DFT results

r2SCAN meta-GGA gives Ca2AuZn4Si3 (P-4m2) a colour CIELAB (L*) of 73, a colour CIELAB (a*) of -1, a colour CIELAB (b*) of -7 and a colour CIELAB (C*) of 7.

r2SCAN meta-GGA predicts that Hf2ZrAg (P4/mmm) has a colour CIELAB (L*) of 82, a colour CIELAB (a*) of 0.00, a colour CIELAB (b*) of 5 and a colour CIELAB (C*) of 5.

r2SCAN meta-GGA predicts that La2Pt3Ga6 (P-62m) has a colour CIELAB (L*) of 76, a colour CIELAB (a*) of 7, a colour CIELAB (b*) of 6 and a colour CIELAB (C*) of 9.

r2SCAN+rVV10 predicts that SrGeBi (Cmcm) has a colour CIELAB (L*) of 74, a colour CIELAB (a*) of 7, a colour CIELAB (b*) of 2 and a colour CIELAB (C*) of 7.

r2SCAN meta-GGA gives Hf6NbRh5 (Immm) a colour CIELAB (L*) of 78, a colour CIELAB (a*) of 2, a colour CIELAB (b*) of 6 and a colour CIELAB (C*) of 6.

r2SCAN meta-GGA predicts that Sr2Ir2Si (C2/c) has a colour CIELAB (L*) of 72, a colour CIELAB (a*) of 0.00, a colour CIELAB (b*) of -1 and a colour CIELAB (C*) of 1.

r2SCAN meta-GGA gives Ti3Ru2Ag (P4/mmm) a colour CIELAB (L*) of 78, a colour CIELAB (a*) of 3, a colour CIELAB (b*) of 0.00 and a colour CIELAB (C*) of 3.

r2SCAN meta-GGA predicts that V5W7 (C2/m) has a colour CIELAB (L*) of 79, a colour CIELAB (a*) of 2, a colour CIELAB (b*) of 0.00 and a colour CIELAB (C*) of 2.